DFT results

1. Co1 Hf2 Ir1 Sb2 [Pm, monoclinic]: DFT-r2SCAN electron mass (along a) 1.1 m_e, electron mass (along b) 1.9 m_e, electron mass (normal to the ab plane) 26 m_e
2. C7H8N2S [P21/c]: r2SCAN+rVV10 electron mass (at 4° from [10−1]) 3.1 m_e, electron mass (along b) 5.7 m_e, electron mass (at 23° from [101]) 8.3 m_e
3. As2 Ca2 Zn1 [Cmc21, orthorhombic]: DFT-r2SCAN electron mass (along a) 0.15 m_e, electron mass (along c) 0.85 m_e, electron mass (along b) 1.3 m_e
4. CaBO2(OH) [P21]: DFT-r2SCAN electron mass (normal to the bc plane) 0.45 m_e, electron mass (along b) 0.61 m_e, electron mass (along c) 0.62 m_e
5. Ba3 S6 U1 V1 [R-3c, rhombohedral]: r2SCAN+rVV10 electron mass (in the ab plane) 8.0 m_e, electron mass (along c) 1.1 m_e
6. Gd3NbO7 [C2221]: DFT-r2SCAN electron mass (along c) 0.79 m_e, electron mass (along b) 2.3 m_e, electron mass (along a) 4.0 m_e
7. B10 Ca5 O30 Sn4 Ti1 [P-1, triclinic]: DFT-r2SCAN electron mass (along a) 8.6 m_e, electron mass (along b) 32 m_e
8. Be1 Br4 Ga1 Rb1 [P21/m, monoclinic]: r2SCAN+rVV10 electron mass (along b) 0.57 m_e, electron mass (at 9° from a) 0.58 m_e, electron mass (at 9° from the normal to the ab plane) 1.3 m_e
9. C16H18BrNO2 [P21, monoclinic]: r2SCAN+rVV10 electron mass (at 2° from the normal to the bc plane) 2.3 m_e, electron mass (along b) 3.6 m_e, electron mass (at 2° from c) 22 m_e
10. Bi2 Na3 Pm1 Te6 [C2/m, monoclinic]: r2SCAN+rVV10 electron mass (along a) 0.38 m_e, electron mass (along b) 0.54 m_e, electron mass (normal to the ab plane) 1.0 m_e
11. BiAuO2 [R-3m]: DFT-r2SCAN electron mass (in the ab plane) 0.47 m_e, electron mass (along c) 0.44 m_e
12. K2Zn(H2P2O7)2·2H2O [P-1]: DFT-r2SCAN electron mass (at 8° from [011]) 0.50 m_e, electron mass (at 15° from [11−1]) 0.52 m_e, electron mass (at 16° from [1−10]) 0.55 m_e
13. Cl6 Na1 Re1 Tl1 [P-31c, trigonal]: r2SCAN+rVV10 electron mass (in the ab plane) 7.5 m_e, electron mass (along c) 6.9 m_e
14. Ba2 Cd1 H6 O6 [P21/c, monoclinic]: DFT-r2SCAN electron mass (along b) 0.41 m_e, electron mass (at 16° from a) 0.42 m_e, electron mass (at 16° from the normal to the ab plane) 0.43 m_e
15. Au1 Co1 O2 [R-3m, rhombohedral]: r2SCAN+U electron mass (in the ab plane) 0.88 m_e, electron mass (along c) 0.65 m_e
16. Tl2AcSbTe4 [P2/m]: r2SCAN+rVV10 electron mass (along b) 0.098 m_e, electron mass (at 4° from [101]) 0.16 m_e, electron mass (at 7° from [10−1]) 0.88 m_e
17. Ca2 Hf1 O6 Sn1 [P21/c, monoclinic]: DFT-r2SCAN electron mass (at 6° from the normal to the ab plane) 0.59 m_e, electron mass (along b) 0.63 m_e, electron mass (at 6° from a) 0.78 m_e
18. Cr1 Hg1 O6 Se1 [C2, monoclinic]: DFT-r2SCAN electron mass (at 10° from [101]) 2.6 m_e, electron mass (along b) 5.3 m_e, electron mass (at 9° from [10−1]) 15 m_e
19. Br2 I1 Li6 N1 [C2/m, monoclinic]: DFT-r2SCAN electron mass (at 3° from the normal to the bc plane) 0.36 m_e, electron mass (along b) 0.41 m_e, electron mass (at 3° from c) 0.42 m_e
20. Cl5 Rb2 Tl1 Zn1 [I4/mcm, tetragonal]: r2SCAN+rVV10 electron mass (in the ab plane) 0.86 m_e, electron mass (along c) 0.30 m_e
21. C15H11BrN2O [P-1]: r2SCAN+rVV10 electron mass (at 19° from [1−1−1]) 2.2 m_e, electron mass (at 15° from b) 5.8 m_e, electron mass (at 28° from a) 8.8 m_e
22. NaMg2InF8 [Cmmm]: DFT-r2SCAN electron mass (along b) 0.62 m_e, electron mass (along a) 0.66 m_e, electron mass (along c) 0.73 m_e
23. Ag1 F8 Li2 Pt1 [Cmmm, orthorhombic]: DFT-r2SCAN electron mass (along a) 11 m_e, electron mass (along b) 50 m_e
24. Cu1 Gd3 S7 Si1 [P63, hexagonal]: DFT-r2SCAN electron mass (in the ab plane) 1.4 m_e, electron mass (along c) 0.98 m_e
25. Br6 Cu2 Pu1 [P21/c, monoclinic]: r2SCAN+rVV10 electron mass (at 5° from c) 5.4 m_e, electron mass (along b) 18 m_e, electron mass (at 5° from the normal to the bc plane) 31 m_e
26. GeS (germanium(II) sulfide) [P42/mnm, tetragonal]: DFT-r2SCAN electron mass (in the ab plane) 0.35 m_e, electron mass (along c) 0.28 m_e
27. Na2MgP2O7 [R32]: DFT-r2SCAN electron mass (in the ab plane) 0.58 m_e, electron mass (along c) 0.59 m_e
28. C13H13N [P21, monoclinic]: r2SCAN+rVV10 electron mass (along b) 11 m_e, electron mass (at 3° from the normal to the bc plane) 15 m_e
29. La1 O2 S1 Sc1 [P4mm, tetragonal]: DFT-r2SCAN electron mass (in the ab plane) 1.0 m_e, electron mass (along c) 1.1 m_e
30. Ac2 Rb3 Te6 U1 [C2/m, monoclinic]: r2SCAN+rVV10 electron mass (along b) 0.43 m_e, electron mass (at 3° from a) 0.45 m_e, electron mass (at 3° from the normal to the ab plane) 0.66 m_e
31. C15H13N3O2 [P-1, triclinic]: r2SCAN+rVV10 electron mass (at 25° from a) 3.6 m_e, electron mass (at 6° from [101]) 6.7 m_e, electron mass (at 8° from the normal to the ac plane) 26 m_e
32. RaBe3O4 [P-62c]: DFT-r2SCAN electron mass (in the ab plane) 0.38 m_e, electron mass (along c) 0.57 m_e